Calculated properties

r2SCAN on r2SCAN+rVV10 geometries predicts that a surface Cu atom (bonded to 8 Cu, and to N of the adsorbate; 0.1 Å above the adsorbate-free surface's top heavy atom; one of 4 alike) beside the adsorbed product of the step N2H4 → NH2* + NH2* (N2H4 dissociates at its N-N bond) on clean Cu(100) (areal coverage of 0.99 per square nanometer) (remark: the product may have lower forms) has a Bader atomic charge q(Cu) in the electronic ground state of 0.22 e and a net Bader charge of the core-ionized copper atom, core-hole charge included of 0.71 e.